Within r2SCAN+rVV10, the reaction SiMe2(nBu)(NMe2) → C8H20NSi* + H* (by C-H scission; SiMe2(nBu)(NMe2) = butyl(dimethylamino)dimethylsilane) on bare Mo(110) (1.12 nm² cell) (remark: crowded by its periodic images) is found to have a partial charge of the reacting Mo atom at the transition state from Bader analysis of 0.23 e, a partial charge of the reacting C atom at the transition state from Bader analysis of -1.03 e and a partial charge of the reacting H atom at the transition state from Bader analysis of -0.17 e.